Calculations on an O atom (bonded to 1 In and 2 Ga; 3.05 Å from the defect) at an O vacancy holding one H (charge -1; as H on metal; the missing O was bonded to 3 In and 1 Ga; nearest metals Ga at 2.0 Å, In at 2.3 Å, In at 2.3 Å, In at 2.8 Å and Zn at 3.5 Å) in amorphous oxide with a metal composition of In:Ga:Zn = 3:2:1 with LAK on r²SCAN geometries (remark: such values missed their lab check; a learned potential made the glass; it may ionize in a larger cell; metals trap two of the electrons, and in HSE06 such forms are almost never as stable as charge +1; includes a lasting rearrangement of the glass) yield a quadrupole coupling C_Q of ¹⁷O of 5.39 MHz. Calculations on the reaction Al(acac)* + F* + Sn(acac)2(g) → Al(acac)2* + SnF(acac)(g) at a top Al atom (originally bonded to 4 F and 2 O) on a-AlOF (in a rebuilt form of the surface, 1.39 nm² cell) with r²SCAN+rVV10 (remark: not checked against measurements; a state may be metastable; one site of one small amorphous model) yield a reaction energy of the ligand's uptake of 0.27 eV. Calculations on an N atom (bonded to 3 Si at 1.75 to 1.78 Å; 3.4 Å from the defect's centre; 2.1 Å into the amorphous SiO2 from the interface) at a Si dangling bond (backed by three Si, a centre of the Pb family) (charge 0; spin moment 1 μB; 1.0 Å into the Si from the interface) in a stack of crystalline Si(001) with a nitrided SiO2 overlayer with PBEsol ΔSCF on HSE06 geometries (remark: atoms' shifts narrowly missed their lab check; one small model of the interface; the mean of any spin-split line) yield a core-level N 1s binding-energy shift (relative to the same atom without the defect) of -0.01 eV. With ωB97M-V without VV10//ωB97X-D3(BJ), we obtain for gaseous Ga(hfac) (name: (hexafluoroacetylacetonato)gallium) a dipole moment of 0.71 D.